Calculated properties

## Zr3GeN2 (space group P63/mmc)
DFT-r2SCAN results
field gradient Vzz (Ge): -20.2 ×10²¹ V/m²
field gradient's asymmetry (Ge): 0.00
quadrupole coupling size (Ge): 96.0 MHz
highest NQR line (Ge): 16.0 MHz
field gradient Vzz (N): -0.23 ×10²¹ V/m²
field gradient's asymmetry (N): 0.00

## RbTl3Mn2Cl9 (space group P-3m1)
r2SCAN+U+rVV10 results
site moments (Mn): 4.14 μB

## SrNi2AsP (space group I4mm)
DFT-r2SCAN results
volume: 17.5 Å³ per atom

## Mg5Si3 (space group I4/mcm)
DFT-r2SCAN results
mean interband ε2 from 800 to 2500 nm: 23

## SrNbGe3 (space group P63/mmc)
DFT-r2SCAN results
states at the Fermi level per eV per atom of its element (Sr 4d): 0.10
states at the Fermi level per eV per atom of its element (Nb 4d): 0.62
states at the Fermi level per eV per atom of its element (Ge 4s): 0.020
states at the Fermi level per eV per atom of its element (Ge 4p): 0.17

## Dy2MgSi2 (space group P4/mbm)
DFT-r2SCAN results
interband ε2 (3 eV): 14
interband ε2 (5 eV): 9.2

## CeIr3B2 (space group P6/mmm)
DFT-r2SCAN results
shear modulus: 126 GPa
Young's modulus: 325 GPa
Poisson ratio: 0.29
density: 15 g/cm³
hydrostatic bulk modulus: 259 GPa
universal anisotropy index: 0.97

## Er2Ru3Ge5 (space group Ibam)
DFT-r2SCAN results
remark: metallic, and in good metals electrons carry most of the heat
bulk over shear modulus: 2.00
longitudinal sound speed: 5.13 km/s
transverse sound speed: 2.81 km/s
mean sound speed: 3.14 km/s
Debye temperature: 361 K
minimum lattice thermal conductivity: 0.90 W/(m K)